Calculated properties

| formula | case | theory | remark | Bader electron transfer ΔN (defect → bottom-electrode atoms) | electron donation from the defect to the top electrode (TE) atoms by Bader partitioning |
|---|---|---|---|---|---|
| FE Hf0.5Zr0.5O2(111) (Pca2_1) between (111)-oriented iridium plates with no voltage across them | 6 cation planes thick, ordered alloy, fcc Ir strained to fit the film, abrupt single-domain model, polarization counted from cubic fluorite, polarized from bottom to top, with one O vacancy just above cation plane 1 from the bottom (by its place in the cubic fluorite), on a site that is fourfold in the bulk, one per 45 Å², neutral cell | r2SCAN+rVV10 | not checked against measurements | 0.81 | 0.03 |